First-principles data

With r²SCAN ΔSCF on HSE06 geometries, we obtain for a Ge atom (bonded to 3 Ge at 2.48 to 2.54 Å; 4.7 Å from the defect's centre; 2.1 Å into the Ge from the interface) at interstitial H (charge -1; 5.0 Å into the Ge from the interface) in a stack of GeO₂-on-germanium system with (001) substrate orientation (remark: atoms' shifts narrowly missed their lab check; one small model of the interface) a Ge 2p binding energy minus its mean over interior atoms of the germanium without the defect of -0.82 eV.
Calculations on Pb adatom on free-standing O-doped 1H-MoS₂ monolayer (one upper-face S replaced by O) with r²SCAN+rVV10 (remark: not checked against measurements; assumes that the spin changes freely) yield a permeation barrier through the sheet from the upper side, relative to the adsorption site where the atom lands of 7.02 eV and a penetration barrier from below, relative to the landing site of 6.81 eV.